According to r2SCAN+U, SnWF6 (No. 15) has a minimum tungsten–fluorine bond distance d_min of 1.93 angstrom and a minimum tin–fluorine bond distance d_min of 2.15 angstrom.

At the r²SCAN level, ScHfCuGa (No. 216) shows an unscreened Drude ħω_p of 3.13 eV, a lowest plasmon energy of 14.64 eV, a fraction of incident sunlight absorbed by an opaque specimen of 47 %, a T_vis of a 10 nm film of 28 % and an average interband dielectric loss factor ε″ over the 800–2500 nm band of 32.

According to r²SCAN, CaMg8Ir4 (No. 139) has a ρλ along the worst axis of 22.8 ×10⁻¹⁶ Ω m².

According to HSE, Ag4Te3Se2 (No. 12) has a calculated band gap of 0.0 eV.

According to r²SCAN, the 119Sn Mössbauer effect in Rh3Sn2 (No. 164) has a δIS (Sn, rel. to CaSnO3 or SnO2) of 1.49 mm/s, a Sn Mössbauer ΔEQ of -0.47 mm/s, a principal component of the electric field gradient at the tin site of 5.63 ×10²¹ V/m² and a Sn-site field-gradient asymmetry parameter of 0.00.

According to r2SCAN+rVV10, Ba2In2Sb2P (No. 2) has a principal component of the electric field gradient at the barium site of -3.66 ×10²¹ V/m², a Ba-site field-gradient asymmetry parameter of 0.96, an unsigned quadrupole coupling constant (QCC) of Ba of 20.9 MHz, a highest nuclear quadrupole resonance frequency of barium of 11.9 MHz, a principal component of the electric field gradient at the indium site of 5.81 ×10²¹ V/m² and an In-site field-gradient asymmetry parameter of 0.18.

At the r2SCAN+U level, K2NaPu3O12 (R-3m) shows an E above hull of 104 meV atom⁻¹ and a theoretical density of 5.83 g/cm³.

At the r²SCAN level, MnRu5Al6 (No. 65) shows a bulk modulus K of 195 GPa.

According to r²SCAN, Eu3(SeO3)2Cl2 (No. 5) has a m*_DOS (electrons) of 1.4 m_0, a NC (300 K) of 4.3e+19 cm⁻³, an energy separation to the next conduction band of the same spin of 0.54 eV, a spin splitting between the conduction band edges of 0.18 eV, a hole DOS effective mass of 33 m_0 and a VB effective density of states at room temperature of 4.7e+21 cm⁻³.

At the r²SCAN level, Sr4Ag9In13 (No. 187) shows an average Bader volume of Sr of 21.3 Å³, an average Bader volume of Ag of 25.0 Å³ and an average Bader volume of In of 25.4 Å³.

According to r²SCAN, Gd2Re3B6 (C2/c) has an elastic stiffness constant C44 of 130 GPa, an elastic stiffness constant C55 of 143 GPa, an elastic stiffness constant C66 of 118 GPa, an elastic stiffness constant C15 of 42.1 GPa, an elastic stiffness constant C25 of -7.6 GPa and an elastic stiffness constant C35 of -10.6 GPa.

According to r²SCAN, Cd2B2O5 (No. 2) has a mean Bader charge on cadmium atoms of 1.40 e, a mean Bader charge on boron atoms of 2.42 e and a mean Bader charge on oxygen atoms of -1.53 e.

According to r²SCAN, MgHfTa (No. 67) has a nearest-neighbour spacing d(Ta–Ta) of 2.79 angstrom, a minimum hafnium–tantalum bond distance d_min of 2.89 angstrom and a nearest-neighbour spacing d(Mg–Mg) of 2.98 angstrom.

At the r²SCAN level, La3Ga5 (No. 63) shows a σ_abs/V for a small spherical nanoparticle in water at λ = 400–700 nm of 16 μm²/μm³ and a σ_abs/V for a small spherical nanoparticle in water at λ = 700–1350 nm of 5.0 μm²/μm³.

At the r²SCAN level, La2Rh2Si (No. 15) shows a principal component of the electric field gradient at the lanthanum site of -13.2 ×10²¹ V/m², a La-site field-gradient asymmetry parameter of 0.75, an unsigned quadrupole coupling constant (QCC) of La of 65.8 MHz, a highest nuclear quadrupole resonance frequency of lanthanum of 13.3 MHz, a principal component of the electric field gradient at the rhodium site of 17.1 ×10²¹ V/m² and a Rh-site field-gradient asymmetry parameter of 0.33.

According to r²SCAN, In4Sn (No. 12) has an unscreened Drude ħω_p of 9.13 eV, a minimum unscreened plasma energy over polarizations of 8.92 eV, a lowest plasmon energy of 11.47 eV, a −ε1/ε2 at 633 nm of 1.8, a fraction of incident sunlight absorbed by an opaque specimen of 12 % and a T_vis of a 10 nm film of 13 %.